Simulation summary

According to ωB97M-V//ωB97X-D3(BJ), the gas-phase dissociation Cu(thd)2⁺ → Cu(thd) + thd⁺ (rearranged) (thd: 2,2,6,6-tetramethyl-3,5-heptanedionato) (remark: not checked against measurements; a ground state's spin is unsure) has a ΔE_diss(0 K) of 1.70 eV. At the ωB97M-V//ωB97X-D3(BJ) level, the gas-phase dissociation W(CO)5(CNMe)⁻ (in loosely held pieces) → W(CO)5 + CNMe⁻ (as loosely held pieces) (CNMe: methyl isocyanide) (remark: not checked against measurements) shows a ΔE_diss(0 K) of 2.64 eV. At the ωB97M-V//ωB97X-D3(BJ) level, the gas-phase dissociation Hf(NHtBu)(OMe)3⁺ → Hf(NHtBu)(OMe)2 + OCH3⁺ (rearranged) (remark: not checked against measurements) shows a ΔE_diss(0 K) of 4.81 eV. According to ωB97M-V//ωB97X-D3(BJ), the gas-phase dissociation SnMe3(NMe2)⁺ → SnMe3 + NMe2⁺ (rearranged) (remark: not checked against measurements) has a ΔE_diss(0 K) of 1.47 eV. At the ωB97M-V//ωB97X-D3(BJ) level, the gas-phase dissociation W(CO)5(py)⁺ → W(CO)4(py) + CO⁺ (py: pyridine) (remark: not checked against measurements; far from the other functionals) shows a ΔE_diss(0 K) of 9.06 eV. According to ωB97M-V//ωB97X-D3(BJ), the gas-phase dissociation P(NMe2)2⁺ → P(NMe2) + NMe2⁺ (rearranged) (remark: not checked against measurements) has a ΔE_diss(0 K) of 3.05 eV. At the ωB97M-V//ωB97X-D3(BJ) level, the gas-phase dissociation Hf(NHMe)(NMe2)3⁻ → Hf(NHMe)(NMe2)2 + NMe2⁻ (remark: not checked against measurements; the ion is at best metastable) shows a ΔE_diss(0 K) of 2.91 eV. According to ωB97M-V//ωB97X-D3(BJ), the gas-phase dissociation YCp2(SiH3)⁻ → YCp2 + SiH3⁻ (remark: not checked against measurements) has a ΔE_diss(0 K) of 1.98 eV. At the ωB97M-V//ωB97X-D3(BJ) level, the gas-phase dissociation Co(SiH3)(CO)3⁺ (rearranged) → Co(SiH3)(CO)2 + CO⁺ (remark: not checked against measurements; unsure, as CCSD(T) disagrees; the double hybrid and the other functionals disagree; a ground state's spin is unsure) shows a ΔE_diss(0 K) of 8.23 eV. According to ωB97M-V//ωB97X-D3(BJ), the gas-phase dissociation AsH2(NMe2)⁺ → AsH2 + NMe2⁺ (rearranged) (remark: not checked against measurements) has a ΔE_diss(0 K) of 0.25 eV. At the ωB97M-V//ωB97X-D3(BJ) level, the gas-phase dissociation ZrCl3(hfac)⁺ → ZrCl3 + hfac⁺ (rearranged) (hfac: hexafluoroacetylacetonato) (remark: not checked against measurements) shows a ΔE_diss(0 K) of 4.89 eV.